{"formula": "Sc2RhGeSi", "sg": "C2/m", "case": "neutral Sc vacancy (6-fold site), 30-atom cell", "xc": "DFT-r2SCAN", "mean outward shift of the defect site's first shell of neighbours [Å]": -0.003, "largest shift of a host atom [Å]": 0.161}
{"formula": "HfTi3O8", "sg": "C222", "case": "neutral Hf-on-Ti antisite (site 2 of 2), 36-atom cell", "xc": "DFT-r2SCAN", "mean outward shift of the defect site's first shell of neighbours [Å]": 0.078, "largest shift of a host atom [Å]": 0.091}
{"formula": "tetragonal RuCo2Al3", "sg": "P4/mmm, no. 123", "case": "neutral missing aluminum atom (VAl) (8-fold site), supercell of 24 atoms", "xc": "DFT-r2SCAN", "mean outward shift of the defect site's first shell of neighbours [Å]": -0.031, "largest shift of a host atom [Å]": 0.063}
{"formula": "monoclinic Co5Pd4Ni3", "sg": "Cm, no. 8", "case": "neutral missing cobalt atom (VCo) (next to 4 Co, 3 Ni and 4 Pd), supercell of 36 atoms", "xc": "DFT-PBEsol", "mean outward shift of the defect site's first shell of neighbours [Å]": -0.008, "largest shift of a host atom [Å]": 0.100}
{"formula": "tetragonal LaZn2Al2", "sg": "I4/mmm, no. 139", "case": "neutral missing aluminum atom (VAl), supercell of 25 atoms", "xc": "DFT-PBEsol", "mean outward shift of the defect site's first shell of neighbours [Å]": -0.091, "largest shift of a host atom [Å]": 0.132}
{"formula": "orthorhombic ordered In0.25Ga0.75N", "sg": "Pmm2, no. 25", "case": "neutral missing gallium atom (VGa) (site 1 of 2), supercell of 32 atoms", "xc": "DFT-r2SCAN", "mean outward shift of the defect site's first shell of neighbours [Å]": 0.249, "largest shift of a host atom [Å]": 0.303}
{"formula": "monoclinic In3Al3P5Sb", "sg": "Cm, no. 8", "case": "neutral missing phosphorus atom (VP) (site 1 of 5), supercell of 36 atoms", "xc": "DFT-r2SCAN", "mean outward shift of the defect site's first shell of neighbours [Å]": -0.048, "largest shift of a host atom [Å]": 0.471}
{"formula": "tetragonal ordered W0.5Mo0.5Ge0.5Si1.5", "sg": "P4/mmm, no. 123", "case": "neutral missing silicon atom (VSi) (next to 4 Ge, 1 Mo, 1 Si and 4 W), supercell of 48 atoms", "xc": "DFT-r2SCAN", "mean outward shift of the defect site's first shell of neighbours [Å]": -0.033, "largest shift of a host atom [Å]": 0.193}
{"formula": "hexagonal Mg14ZnSi", "sg": "P-6m2, no. 187", "case": "neutral missing magnesium atom (VMg) (next to 10 Mg, 1 Si and 1 Zn), supercell of 32 atoms", "xc": "DFT-r2SCAN", "mean outward shift of the defect site's first shell of neighbours [Å]": -0.028, "largest shift of a host atom [Å]": 0.192}
{"formula": "rhombohedral Mg2YBiO6", "sg": "R3, no. 146", "case": "neutral yttrium-on-magnesium antisite (YMg) (site 1 of 2), supercell of 40 atoms", "xc": "DFT-r2SCAN", "mean outward shift of the defect site's first shell of neighbours [Å]": 0.091, "largest shift of a host atom [Å]": 0.165}
{"formula": "monoclinic Pb4SnSe4Te", "sg": "Cm, no. 8", "case": "neutral lead-on-selenium antisite (PbSe) (site 2 of 4), supercell of 30 atoms", "xc": "DFT-r2SCAN", "mean outward shift of the defect site's first shell of neighbours [Å]": 0.051, "largest shift of a host atom [Å]": 0.086}
{"formula": "cubic Cs2UBr6", "sg": "Fm-3m, no. 225", "case": "neutral missing cesium atom (VCs), supercell of 36 atoms", "xc": "DFT-PBEsol", "mean outward shift of the defect site's first shell of neighbours [Å]": 0.078, "largest shift of a host atom [Å]": 0.084}
{"formula": "PtPdSi", "sg": "P4/nmm", "case": "neutral Pt-on-Pd antisite, 24-atom cell", "xc": "DFT-r2SCAN", "remark": "doubtful: the result may have an error that comes from the set-up or the analysis", "mean outward shift of the defect site's first shell of neighbours [Å]": 0.023}
{"formula": "trigonal Ga3Al3P4As2", "sg": "P3m1, no. 156", "case": "neutral missing gallium atom (VGa) (site 1 of 3), supercell of 48 atoms", "xc": "DFT-r2SCAN", "mean outward shift of the defect site's first shell of neighbours [Å]": 0.004, "largest shift of a host atom [Å]": 0.044}
{"formula": "tetragonal La2Pd3InSi4", "sg": "P-4m2, no. 115", "case": "neutral palladium-on-lanthanum antisite (PdLa), supercell of 30 atoms", "xc": "DFT-r2SCAN", "mean outward shift of the defect site's first shell of neighbours [Å]": -0.006, "largest shift of a host atom [Å]": 0.176}
{"formula": "tetragonal ordered SrAg2Sb0.5As1.5", "sg": "P-4m2, no. 115", "case": "neutral missing strontium atom (VSr), supercell of 30 atoms", "xc": "DFT-r2SCAN", "mean outward shift of the defect site's first shell of neighbours [Å]": -0.022, "largest shift of a host atom [Å]": 0.085}
{"formula": "NiCu5In2", "sg": "P4/mmm", "case": "neutral In vacancy (next to 12 Cu), 32-atom cell", "xc": "DFT-r2SCAN", "mean outward shift of the defect site's first shell of neighbours [Å]": -0.107, "largest shift of a host atom [Å]": 0.138}
{"formula": "orthorhombic Sc4IrAl3", "sg": "Pmmm, no. 47", "case": "neutral scandium-on-aluminum antisite (ScAl) (next to 6 Al and 8 Sc), supercell of 32 atoms", "xc": "DFT-r2SCAN", "mean outward shift of the defect site's first shell of neighbours [Å]": -0.005, "largest shift of a host atom [Å]": 0.170}
{"formula": "tetragonal Ca3YPt4", "sg": "I4/mmm, no. 139", "case": "neutral yttrium-on-calcium antisite (YCa) (8-fold site), supercell of 32 atoms", "xc": "DFT-r2SCAN", "mean outward shift of the defect site's first shell of neighbours [Å]": -0.054, "largest shift of a host atom [Å]": 0.056}
{"formula": "triclinic NaBH3", "sg": "P-1, no. 2", "case": "neutral missing boron atom (VB), supercell of 60 atoms", "xc": "DFT-HSE06", "mean outward shift of the defect site's first shell of neighbours [Å]": -0.510, "largest shift of a host atom [Å]": 1.584}
{"formula": "cubic ordered CaTe0.75Se0.25", "sg": "Pm-3m, no. 221", "case": "neutral tellurium-on-selenium antisite (TeSe), supercell of 32 atoms", "xc": "DFT-HSE06", "mean outward shift of the defect site's first shell of neighbours [Å]": 0.103, "largest shift of a host atom [Å]": 0.103}
{"formula": "monoclinic ordered Cd0.2Zn0.8Se0.2Te0.8", "sg": "Cm, no. 8", "case": "neutral missing tellurium atom (VTe) (site 3 of 4), supercell of 30 atoms", "xc": "DFT-PBEsol", "mean outward shift of the defect site's first shell of neighbours [Å]": -0.389, "largest shift of a host atom [Å]": 0.888}
{"formula": "Zr2Ti6Si7Ge", "sg": "Cm", "case": "neutral Si vacancy (site 4 of 5), 32-atom cell", "xc": "DFT-r2SCAN", "mean outward shift of the defect site's first shell of neighbours [Å]": -0.018, "largest shift of a host atom [Å]": 0.106}
{"formula": "rhombohedral MgCu5", "sg": "R32, no. 155", "case": "neutral missing copper atom (VCu) (next to 10 Cu and 2 Mg), supercell of 24 atoms", "xc": "DFT-r2SCAN", "mean outward shift of the defect site's first shell of neighbours [Å]": -0.009, "largest shift of a host atom [Å]": 0.230}
{"formula": "NaSr2RuO6", "sg": "P21/c", "case": "neutral Ru-on-Na antisite, 40-atom cell", "xc": "DFT-r2SCAN", "mean outward shift of the defect site's first shell of neighbours [Å]": -0.279, "largest shift of a host atom [Å]": 0.319}
{"formula": "monoclinic TiNi3Si4", "sg": "Pm, no. 6", "case": "neutral missing silicon atom (VSi) (site 2 of 4), supercell of 32 atoms", "xc": "DFT-r2SCAN", "mean outward shift of the defect site's first shell of neighbours [Å]": -0.062, "largest shift of a host atom [Å]": 0.463}
{"formula": "orthorhombic TiNb2WAl12", "sg": "Cmm2, no. 35", "case": "neutral missing niobium atom (VNb) (site 1 of 2), supercell of 48 atoms", "xc": "DFT-r2SCAN", "mean outward shift of the defect site's first shell of neighbours [Å]": -0.033, "largest shift of a host atom [Å]": 0.131}
{"formula": "tetragonal Mg3ZrIr4", "sg": "P4/mmm, no. 123", "case": "neutral zirconium-on-magnesium antisite (ZrMg) (site 1 of 3), supercell of 32 atoms", "xc": "DFT-r2SCAN", "mean outward shift of the defect site's first shell of neighbours [Å]": 0.023, "largest shift of a host atom [Å]": 0.038}
{"formula": "monoclinic SnGePbSi5", "sg": "Cm, no. 8", "case": "neutral tin-on-silicon antisite (SnSi) (site 3 of 3), supercell of 32 atoms", "xc": "DFT-r2SCAN", "mean outward shift of the defect site's first shell of neighbours [Å]": 0.179, "largest shift of a host atom [Å]": 0.182}
{"formula": "MgAg6Al", "sg": "P-6m2", "case": "neutral Ag vacancy (site 1 of 2), 24-atom cell", "xc": "DFT-r2SCAN", "mean outward shift of the defect site's first shell of neighbours [Å]": -0.034, "largest shift of a host atom [Å]": 0.093}
{"formula": "monoclinic ordered Hf3.5Ti0.5C3N", "sg": "Cm, no. 8", "case": "neutral carbon-on-nitrogen antisite (CN) (site 2 of 2), supercell of 32 atoms", "xc": "DFT-r2SCAN", "mean outward shift of the defect site's first shell of neighbours [Å]": -0.016, "largest shift of a host atom [Å]": 0.021}
{"formula": "In2Ga2Al3As7", "sg": "Cm", "case": "neutral As vacancy (site 2 of 7), 56-atom cell", "xc": "DFT-r2SCAN", "mean outward shift of the defect site's first shell of neighbours [Å]": -0.223, "largest shift of a host atom [Å]": 0.403}